DFT results

orthorhombic Sr2CrO4Cl (space group No. 57) | r2SCAN+U | shear modulus of elasticity: 33.8 GPa | Young modulus: 83.9 GPa | transverse contraction ratio: 0.24 | ρ_calc: 3.90 g/cm^3 | bulk modulus: 53.8 GPa | universal anisotropic index: 0.32
orthorhombic Cs2Pu2F7 (space group No. 65) | r2SCAN+U | Pu 6d partial density of states at the Fermi level per eV per Pu atom: 0.067 | Pu 5f partial density of states at the Fermi level per eV per Pu atom: 3.18 | F 2p partial density of states at the Fermi level per eV per F atom: 0.016
cubic Ti3IrAl2N (space group No. 227) | DFT-r2SCAN | shear modulus of elasticity: 119 GPa | Young modulus: 298 GPa | transverse contraction ratio: 0.25 | ρ_calc: 7.10 g/cm^3 | bulk modulus: 196 GPa | universal anisotropic index: 0.04
hexagonal Ce3PdPt2Sn3 (space group No. 189) | DFT-r2SCAN | average QTAIM atomic volume of Ce: 20.7 Å³ | average QTAIM atomic volume of Pd: 21.2 Å³ | average QTAIM atomic volume of Pt: 27.1 Å³ | average QTAIM atomic volume of Sn: 23.9 Å³